First-principles data

* CdHg2Zn3Se6 in Pmm2, neutral Cd-on-Hg antisite (site 1 of 2), 24-atom cell: HISS calculated largest energy gap near the Fermi level 1.663 eV, calculated energy gap between occupied and unoccupied states 1.663 eV
* Si in P222_1, substitutional boron impurity (B_Si) (site 7 of 7), 1 in 36: r2SCAN a 5.355 Å, cell length b 12.96 Å, c lattice constant 5.250 Å, avg. dopant–NN distance (4 neighbors) 2.076 Å, ΔV/V (per-atom volumes) -2.443 %
* GeSb2Te4 in R3m, substitutional zinc on the antimony site (Zn_Sb) (site 1 of 2), 1 in 8: r²SCAN+rVV10 a 4.194 Å, c lattice constant 42.23 Å, avg. dopant–NN distance (6 neighbors) 2.918 Å, ΔV/V (per-atom volumes) -2.833 %
* ZrMn2B2 in I4/mmm, (100) surface, 8.4 Å film: SevenNet-0 (machine-learned potential) E_surf 2.71 J m-2
* IrF4 in Fdd2: HISS (remark: doubtful) calculated energy gap 2.82 eV
* BiAcKCsTe4 in P2/m: revPBE0 alloy formation enthalpy from the P2/m parent compounds K2AcBiTe4 and Cs2AcBiTe4 20.59 meV/atom
* AlNiCuTi in F-43m: MS-B86bl power reflection coefficient at 589 nm 45.12 %, refractive index n (λ = 589 nm) 3.365, imaginary part of the refractive index at 589 nm 2.339, refractive index n (λ = 193 nm) 1.543, imaginary part of the refractive index at 193 nm 2.287
* ZrSeHI in R3m: r²SCAN+D3(BJ) average volume per atom 20.8 Å³ per atom
* TaZrScO6 in P4_2nm: HISS+SOC electron effective mass m* 1.57 mₑ
* NiCo2Fe5 in I4/mmm: PBEsol a 5.613 Å, c lattice constant 5.606 Å
* Sr2Ag4SnGe3 in P-4m2, neutral Ge-on-Ag antisite (site 3 of 3), 30-atom cell, from the pure elements: PBEsol (remark: doubtful) formation energy 0.08 eV
* Al2Ni(100) surface in Immm, 7.8 Å film: HSE06 electronic density of states near the Fermi level (within about 0.2 eV) 0.191 states/eV per atom